First-principles data

* F₂ adsorbed on low-cristobalite SiO₂(101) with a surface Si–CH₃ density of 4.9 nm⁻², associative (non-dissociative) adsorption at 0.61 nm⁻²: RPBE-D3//r²SCAN+rVV10 (remark: not checked against measurements; at best metastable, as a reacted form is lower in r2SCAN+rVV10) ΔE_ads (negative means binding) -0.13 eV